Calculated properties

With r²SCAN+rVV10, we obtain for the band of the O-H stretch of OH bonded to Hf (the lower in wavenumber of 2 such; one mode per cell) at the reacting site after the step Hf-O-H* + SiMe3(NMe2) → Hf-O-SiMe3* + HNMe2 (earlier: HfCl4 binds at O-H and loses Cl as HCl, then H2O replaces the grafted group's Cl with OH, releasing HCl (three times)) on (101) surface of α-cristobalite SiO2 with 4.9 Q³ silanols/nm² (1.6 nm² per periodic cell) (remark: such values missed their lab check in r2SCAN+rVV10; the product may have lower forms) a harmonic wavenumber of 3810 cm-1, an anharmonic wavenumber (Morse estimate) of 3626 cm-1 and a harmonic wavenumber with D in place of H of 2773 cm-1.

Calculations on Cl-doped ZnTe (F-43m, 5.6×10²⁰ cm⁻³, 3.12% of Te sites substituted) (non-SOC calculation, ordered array of charge-neutral dopants, undoped r2SCAN+rVV10 cell parameters) with LAK on r²SCAN geometries (remark: not checked against measurements; its carriers are neither clearly free nor bound) yield a shift of the valence band edge on doping (aligned at the host's cores) of -0.072 eV, a spectral weight kept by the valence band edge of 95 % and a share of the valence band edge on Cl of 0.5 %.

With r2SCAN meta-GGA, we obtain for Ca migration by the vacancy mechanism in TaB2 [P6/mmm] (on Ta's site, paired with a vacancy of Ta) (remark: not checked against measurements; the ideal crystal is unstable in this method; activation energies built on it missed their lab check) a migration barrier (within the (001) plane) of 6.43 eV, a upper bound on the migration barrier (in all three dimensions) of 9.45 eV and a top of the highest hop in which the guest moves (above the lowest guest-vacancy pair) of 5.00 eV.

Calculations on the (H_i–C_O) defect complex in HfZrO4 [Pc, #7] (O site, CN = 1 Hf + 2 Zr, ⟨d⟩ = 2.11 Å, M = 0 μB (q = +3) and 1 μB (q = +2), metastable geometry for q = +2) with HISS (remark: it has rearranged away from the named sites; one charge is never the lowest (negative U); this method missed its lab check) yield a transition level above valence band (+3/+2) of 3.69 eV and a transition level below conduction band (+3/+2) of 2.81 eV.

Calculations on InGaZnO4 (R3m) with W on 4% of the Zn sites (4.9×10²⁰ cm⁻³) (crystal with Ga and Zn in separate layers, periodic array of neutral dopants, at the undoped r2SCAN lattice, site symmetry 3m, no spin-orbit coupling) with LAK on r²SCAN geometries (remark: the same calculation in HSE06 missed its lab check) yield a Fermi level above the valence band edge of 3.069 eV, a rise of the absorption edge of 1.101 eV, an optical effective mass of the electrons of 0.414 m_e and a unscreened plasma energy of 1.81 eV.

Calculations on neutral Si–O bond hydrolysis in SiF3–OSi(OH)3 (SiO2 cluster model) in water (1 additional explicit water molecule(s), neat water, associative pathway) with ωB97M-V/C-PCM//B3LYP-D4 (remark: this method missed its lab check; the vibrations don't confirm a saddle) yield a Gibbs energy of the third transition state relative to the separated reactants (H transfer, 25 °C) of 58.7 kJ/mol.

With PBEsol with a finer k-mesh on r²SCAN+rVV10 geometries, we obtain for a shorted thin-film capacitor of wurtzite-structured Al0.67Sc0.33N(0001) with Ta-terminated TaN(111) as top and bottom electrodes (8 cation planes thick, ordered alloy with zigzag chains of the rarer cation, rock-salt TaN strained to fit the film, abrupt single-domain model, polarized from bottom to top, with one N vacancy in the outermost layer at the bottom interface, one per 55 Å², neutral cell) (remark: not checked against measurements; the electrode is strained by up to 5.4%; an electrode reconstructed) a vacancy formation energy (relative to N2 at 0 K, uncorrected) of 2.80 eV.

Calculations on the point defect Pt_i in 4H-SiC [P6_3mc, #186] (4H polytype, charge -1, spin 1/2, about C1 symmetry, nucleus: Pt with 3 C at 2.01 to 2.30 Å and 5 Si at 2.13 to 2.60 Å, part of the defect, 2.13 Å from the atom with the most spin) with PBEsol on HSE06 geometries (remark: transition-metal guests' couplings missed their lab check) yield an isotropic ¹⁹⁵Pt hyperfine coupling a of -39.9 MHz and an axial ¹⁹⁵Pt hyperfine coupling b (A∥ = a + 2b) of 20.3 MHz.